Computed values

We ran r2SCAN on the (111) orthorhombic IrCuGa2 surface (Cmme) and found that its E_vac − EF is 4.44 eV.
When the (103) tetragonal ordered Ba0.5Ca0.5Pd2Si2 surface (P4/mmm) is calculated with r2SCAN, the E_vac − EF is 3.70 eV.
We ran r2SCAN on the (301) tetragonal FeZn2 surface (P4/mmm) and found that its E_vac − EF is 4.13 eV.
We ran r2SCAN on the (112) tetragonal ScPa3N4 surface (P4/nmm) and found that its E_vac − EF is 2.46 eV.
When the (114) surface of ZrAl3-type Pd3Tl (I4/mmm) is calculated with r2SCAN, the E_vac − EF is 4.67 eV.
We ran r2SCAN on the (11-24) surface of YHfB4 (P6/mmm) and found that its E_vac − EF is 3.40 eV.
We ran r2SCAN on the (10-11) surface of ThAl3 (P63/mmc) and found that its E_vac − EF is 3.97 eV.
We ran r2SCAN+D4 on the (10-17) rhombohedral CuTe surface (R-3m) and found that its E_vac − EF is 5.17 eV.
When the (001) surface of HfTi2TaAu2N2 (P21/m) is calculated with r2SCAN, the E_vac − EF is 4.30 eV.
We ran r2SCAN on the (110) surface of Nb5P4 (I4/m) and found that its E_vac − EF is 4.09 eV.
We ran r2SCAN on the (10-12) trigonal Mn3CoAs4 surface (P-3m1) and found that its E_vac − EF is 4.40 eV.
When the (211) cubic La3CTe surface (Pm-3m) is calculated with r2SCAN+rVV10, the E_vac − EF is 2.51 eV.
We ran r2SCAN on the (111) tetragonal PdSn2 surface (P4/mbm) and found that its E_vac − EF is 4.42 eV.
We ran r2SCAN on the (11-22) trigonal Zr4CuAl7 surface (P-3m1) and found that its E_vac − EF is 4.03 eV.
When the (110) tetragonal In2SbTe surface (P4/mmm) is calculated with r2SCAN+rVV10, the E_vac − EF is 4.51 eV.
We ran r2SCAN on the (11-2) monoclinic ScAg3Hg2 surface (C2/m) and found that its E_vac − EF is 4.18 eV.
When the (10-12) hexagonal NdThNi4 surface (P6/mmm) (ISPIN = 1) is calculated with PBEsol, the E_vac − EF is 3.47 eV.
When the (211) A15 Ti3Pt surface is calculated with r2SCAN, the E_vac − EF is 3.69 eV.
We ran r2SCAN on the (10-10) surface of TiP-type ZrAs (P63/mmc) and found that its E_vac − EF is 4.07 eV.
When the (10-14) rhombohedral Sc2GeAs surface (R-3m) is calculated with r2SCAN, the E_vac − EF is 4.50 eV.
When the (103) surface of HfTi2Si6 (Cmcm) is calculated with r2SCAN, the E_vac − EF is 4.22 eV.
When the (103) tetragonal ThOs2P2 surface (P4/nmm) is calculated with r2SCAN, the E_vac − EF is 3.89 eV.
We ran r2SCAN on the (010) surface of Pt3InSn5 (Imm2) and found that its E_vac − EF is 4.64 eV.
We ran r2SCAN on the (120) orthorhombic La11Rh4In9 surface (Cmmm) and found that its E_vac − EF is 2.91 eV.
When the (10-14) trigonal Sc2TiC2 surface (P-3m1) is calculated with r2SCAN, the E_vac − EF is 3.58 eV.
When the (001) surface of ErPt5Ga2 (I4/mmm) is calculated with r2SCAN, the E_vac − EF is 4.19 eV.
When the (101) surface of CrMnSi2 (P21) is calculated with r2SCAN+rVV10, the E_vac − EF is 4.98 eV.
We ran r2SCAN on the (133) surface of orthorhombic Mn2B (Fddd) and found that its E_vac − EF is 4.35 eV.
When the (121) tetragonal Sc5Ir4Ga surface (P4/m) is calculated with r2SCAN, the E_vac − EF is 3.70 eV.
We ran r2SCAN+rVV10 on the (11-20) trigonal NiPdSb2 surface (P-3m1) (ISPIN = 1) and found that its E_vac − EF is 4.79 eV.
We ran r2SCAN on the (101) tetragonal TaGa2Al surface (I4/mmm) and found that its E_vac − EF is 4.27 eV.
We ran r2SCAN on the (10-10) hexagonal NiIr3 surface (P63/mmc) and found that its E_vac − EF is 5.22 eV.